ScCuCaTe3 (Pnma) | r²SCAN+rVV10 shifted to the HSE06 gap | computed onset above band gap 0.43 eV | onset of direct absorption at 10 per μm 2.20 eV | direct absorption at 589 nm 5.2 per μm | efficiency of an ideal solar cell 0.5 μm thick by direct absorption 20.7 %
In2SrP2 (P63/mmc) | r²SCAN+rVV10 | bulk modulus 59 GPa